Calculated properties

gaseous WCl5(OMe2)⁻, anion of: pentachloro(dimethyl ether)tungsten / ωB97M-V//ωB97X-D3(BJ) / spin multiplicity of the ground state: 3
gaseous OsF5, name: osmium pentafluoride / ωB97M-V//ωB97X-D3(BJ) / spin multiplicity of the ground state: 4
gaseous Ga(C5Me5) / ωB97M-V//PBE0-D3(BJ) / ground-state spin multiplicity: 1
gaseous AuBr / ωB97M-V//PBE0-D3(BJ) / ground-state spin multiplicity: 1